Q: What does harmonic transition-state theory on r2SCAN+rVV10//rev-vdW-DF2 give for O2 dissociation (O2* → 2 O*) on Ir(211) with 1.6 preadsorbed Cp ligands per nm² (supercell area of 1.82 nm²) (remark: the same calculation in rev-vdW-DF2 missed its lab check on clean surfaces' barriers)?
A: The log10 kf(200 °C) in s⁻¹ is 12.6, the log10 kf(300 °C) in s⁻¹ is 12.7, the log10 kf(400 °C) in s⁻¹ is 12.7 and the log10 of the site-normalized backward rate constant in s⁻¹ at unit coverages, 300 °C is -11.4.

Q: What does harmonic transition-state theory on rev-vdW-DF2 give for MoBr4* + Al* → MoBr3* + AlBr* on Mo(110) (14.3 Al/nm² precoverage) (supercell area of 1.12 nm²) (remark: this method missed its lab check on clean surfaces' barriers; it may split as it lands; may be too fast, as any rise to the separated fragments isn't counted)?
A: The log₁₀(k1/s⁻¹), forward step, per site with θ = 1 for each adsorbed reactant, T = 200 °C is 8.5, the log₁₀(k1/s⁻¹), forward step, per site with θ = 1 for each adsorbed reactant, T = 300 °C is 9.3 and the log₁₀(k1/s⁻¹), forward step, per site with θ = 1 for each adsorbed reactant, T = 400 °C is 9.8.

Q: What does harmonic transition-state theory on r2SCAN+rVV10//rev-vdW-DF2 give for CH3CH2OH* → CH3CH2O* + H* on Ru(0001) precovered with 11.8 F/nm² (supercell area of 1.02 nm²) (remark: the same calculation in rev-vdW-DF2 missed its lab check on clean surfaces' barriers)?
A: The log10 kf(200 °C) in s⁻¹ is -7.8, the log10 kf(300 °C) in s⁻¹ is -4.1, the log10 kf(400 °C) in s⁻¹ is -1.5, the log10 of the site-normalized backward rate constant in s⁻¹ at unit coverages, 300 °C is 3.8 and the log₁₀ of the reaction probability per gas-surface collision at 300 °C, without blocking by the layer is -7.6.

Q: What does harmonic transition-state theory on RPBE//rev-vdW-DF2 give for the reaction Rh(EtCp)(cod)* → Rh(cyclo[C(CHCH3)CHCHCHCH])(cod)* + H* on Rh(211) precovered with 7.9 NH per nm² (1.78 nm² cell, cod: 1,5-cyclooctadiene) (remark: may be too fast, as any rise to the separated fragments isn't counted; the reactant is unbound in this method, so this means little)?
A: The log10 kf(200 °C) in s⁻¹ is 7.6, the log10 kf(300 °C) in s⁻¹ is 8.4 and the log10 kf(400 °C) in s⁻¹ is 9.0.